Computed values

NiIr7Si8 in Pm was studied in r2SCAN, where its magnetic moment per atom equals 0.00 Bohr magnetons per atom.
Within HSE06, Al4Li4Na12GeTe12 in I23 is found to have a theoretical minimum direct band gap of 2.45 eV, a crystallographic density Dx of 3.49 g/cc and a formation energy ΔEcp relative to the most competing phases of 75 meV/atom.
Rb2LiFeF6 in Fm-3m was studied in r2SCAN, where its formation energy per atom equals -2.96 eV per atom.
Within r²SCAN with independent particles and HSE06's gap, where absorption reaches 1 per μm, RbSc2TaO6 in R-3 (gap: HSE06, wavelength: 589, thickness: 500) (remark: by direct transitions alone, 0.18 eV above the indirect gap) is found to have an absorption onset (α = 1 μm⁻¹) of 6.17 eV.
Within r²SCAN+rVV10, Dy2Se5 in Cmcm is found to have a crystallographic density Dx of 7.49 g/cc, a formation energy ΔEcp relative to the most competing phases of 14 meV/atom and a total DOS at the Fermi energy of 0.14 per eV per atom.
Within r2SCAN, the lithium platinum silicide Li2PtSi in F-43m is found to have a formation energy per atom of -0.70 eV per atom.
Al4CuO8H3 in R-3m was studied in r2SCAN, where its elastic shear modulus equals 84 GPa and its E equals 218 GPa.
Within r2SCAN, the lithium nickel titanium oxide Li3Ni7TiO11 in P1 is found to have a formation energy per atom of -1.68 eV per atom.
A (310)-oriented surface of manganese iron arsenide Mn4FeAs4 in I4/m was studied in r2SCAN, where its electron work function equals 4.56 eV.
Within HSE06, the lithium calcium niobium silicide Li3Ca4NbSi4 in P-43m is found to have a theoretical minimum direct band gap of 0.90 eV.
ordered Hf0.875Ti0.125O2 in P-4m2 was studied in r2SCAN, where its crystallographic density Dx equals 9.89 g/cc and its E_coh equals 7.64 eV per atom.
Within r2SCAN, FeIr intermetallic in Pm-3m is found to have a formation energy per atom of -0.20 eV per atom.